First-principles data

formula, symmetry, functional, result
orthorhombic CsZnScTe3, Cmcm, r2SCAN+rVV10, mean electron effective mass 0.80 m_e
monoclinic BaInBi2, C2/c, r2SCAN+rVV10, mean Bader charge (Ba) 1.27 e; mean Bader charge (In) 0.02 e; mean Bader charge (Bi) -0.65 e
monoclinic K5IrO6, C2/m, r2SCAN, hole mass (at 18° from the normal to the ab plane) 14 m_e; hole mass (along b) 30 m_e; hole mass (at 18° from a) 32 m_e
tetragonal EuAu2Ge2, I4/mmm, r2SCAN, elastic constant (C11) 130 GPa; elastic constant (C12) 35.2 GPa; elastic constant (C13) 75.2 GPa; elastic constant (C33) 134 GPa; elastic constant (C44) 33.7 GPa; elastic constant (C66) 10.9 GPa
trigonal SrCrAsO6, P312, r2SCAN+U shifted to the HSE06 gap, calculated onset above band gap 0.02 eV; onset of direct absorption at 10 per μm 3.27 eV; direct absorption at 589 nm 0.00 per μm; efficiency of an ideal solar cell 0.5 μm thick by direct absorption 18.0 %
monoclinic Sc2Hf2O7, C2/m, r2SCAN, density 5.82 g/cm³
Mg3Au4Ga, P4/mmm, r2SCAN, interband ε2 (3 eV) 4.5; interband ε2 (5 eV) 2.7
monoclinic BaTc(PO4)2, C2/m, r2SCAN, quadrupole coupling size (Tc) 14.5 MHz; highest NQR line (Tc) 2.42 MHz; field gradient Vzz (P) -2.70 ×10²¹ V/m²; field gradient's asymmetry (P) 0.06
K2MnZr2S6, C2/m, r2SCAN+rVV10, mean Bader basin volume (K) 21.1 Å³; mean Bader basin volume (Mn) 11.7 Å³; mean Bader basin volume (Zr) 12.3 Å³; mean Bader basin volume (S) 30.6 Å³
tetragonal Nb3PdAu, I4mm, r2SCAN, bulk modulus 188 GPa
rhombohedral K2RhOs3O12, R-3m, r2SCAN, mean Bader charge (K) 0.92 e; mean Bader charge (Rh) 1.60 e; mean Bader charge (Os) 2.66 e; mean Bader charge (O) -0.95 e
Zr3Pd4Bi2Sb2, I-42m, r2SCAN, gap slope with pressure 12.1 meV/GPa; calculated gap slope with log volume -1.28 eV; calculated least direct gap slope with log volume -1.01 eV; hydrostatic bulk modulus 106 GPa
Cs3VO3Se, P21/m, r2SCAN+rVV10, bulk modulus 26 GPa
orthorhombic ScRh6Ga5, Cmmm, r2SCAN, mean Bader charge (Sc) 1.57 e; mean Bader charge (Rh) -0.75 e; mean Bader charge (Ga) 0.58 e
monoclinic ordered KTe0.5Se1.5, P21/c, r2SCAN+rVV10, mean electron effective mass 0.98 m_e
trigonal KRuInH6, P312, r2SCAN, mean Bader basin volume (K) 22.6 Å³; mean Bader basin volume (Ru) 17.2 Å³; mean Bader basin volume (In) 18.7 Å³; mean Bader basin volume (H) 9.1 Å³